First-principles data

| Formula | Space group | Case | Method | Remark | Result |
|---|---|---|---|---|---|
| isolated neutral Tc–W atom pair | - | lowest state identified, atoms colliding head-on, vs. initial relative kinetic energy | scalar-relativistic MP2 | not checked against measurements; lacks spin-orbit coupling, which matters here | distance of closest approach at 100 eV 1.141 Å |
| InGaZnO4 | P2/m | Sb on Ga's site, Ga and Zn ordered in rows, charge +1, spin 1/2, about Cs symmetry, nucleus: Sb with 5 O at 1.94 to 2.15 Å, part of the defect and with the most spin | HSE06 hybrid DFT | this charge is never the stable one; the isotropic part lacks core polarization | ¹²¹Sb principal hyperfine coupling constant of smallest magnitude 10708 MHz; intermediate-magnitude principal value of the ¹²¹Sb hyperfine tensor 10741 MHz; ¹²¹Sb HFC tensor principal component (largest in magnitude) 10967 MHz |
| unsupported 5-cation-layer (111) slab cleaved from ferroelectric o-Hf0.5Zr0.5O2 (Pca21) | - | polar axis c, Hf and Zr in alternate planes, in-plane lattice relaxed, with areas as cut, bare | r²SCAN+rVV10 | not checked against measurements; the k-mesh can miss a band edge | electron affinity from the bulk CBM at the positive polar surface 1.68 eV; Eea relative to the bulk conduction-band edge (negatively polarised face) 3.78 eV |
| gaseous SeCl(NEtMe) | - | name: chloro(ethylmethylamido)selenium | B2GP-PLYP-D3(BJ)//ωB97X-D3(BJ) | not checked against measurements; the ion is at best metastable | adiabatic ionization potential 8.01 eV |
| WO2F adsorbed on W(110) | - | - | detailed balance with unit sticking on optB88-vdW//rev-vdW-DF2 | the same calculation in rev-vdW-DF2 missed its lab check on binding energies | desorption rate constant at 200 °C, log10(k/s⁻¹) -35.7; desorption rate constant at 300 °C, log10(k/s⁻¹) -26.2; desorption rate constant at 400 °C, log10(k/s⁻¹) -19.6 |
| gas-phase dissociation MoCl3(NEt2)⁻ → MoCl3⁻ + NEt2 | - | - | ωB97M-V//ωB97X-D3(BJ) | not checked against measurements | reaction energy for dissociation at 0 K 2.55 eV |
| amorphous hydrogenated silicon carbide (a-SiC:H) containing 42 at.% hydrogen (Si40C44H60 model) | - | one Kr atom, diffusion bottleneck in a single cell, its center 1.01 Å from the closest atom of the guest-free glass, closest contact d(Kr–H) = 2.29 Å | r²SCAN on r²SCAN+rVV10 geometries | not checked against measurements; the glass is a bond-switching model | activation energy for permeation, from the gas phase to the top of the easiest path through the glass 3.52 eV; ETS − E_min for diffusion (TS: highest point of the easiest path through the glass, min: lowest-energy site) 2.98 eV |
| F transfer from adsorbed Al(N(CH3)2)3F to the Al-terminated RuAl(100) surface to leave adsorbed Al(N(CH3)2)3 | - | - | RPBE//rev-vdW-DF2 | - | barrier height from the adsorbed reactant to the transition state 0.38 eV |